Computed values

Calculations on IrPTe (Pmn21) with GGA-PBEsol yield a formation energy from the elements of -0.50 eV per atom.
With HSE12, we obtain for ThOsH6 (R-3m) (+2% biaxial strain in the (10-10) plane) a calculated direct gap Eg,dir of 4.037 eV.